Computed values

r²SCAN+rVV10 run on clean IrO2(110) surface, etch step *OH + *OH → *O + H2O(g) (H2O forming from OH and a neighbouring OH; once the site has reacted with 2 HBr), 1.20 nm² cell finished: transition-state Bader charge of the reacting H atom = 0.62 e
r²SCAN+rVV10 run on β-Si3N4(0001) terminated with 6.0 NH2 and 6.0 NH groups per nm², reaction N-H* + N-Zr(NMe2)3* → (N)2Zr(NMe2)2* + HNMe2 (later ligand exchange; following N-H* + Zr(NMe2)4 → N-Zr(NMe2)3* + HNMe2; the grafted Zr is bonded to one NH and one NH2 of the surface), 1.50 nm² cell (remark: charges from the smooth valence density) finished: transition-state Bader charge of the reacting hydrogen atom = 0.48 e, transition-state Bader charge of the reacting zirconium atom = 2.42 e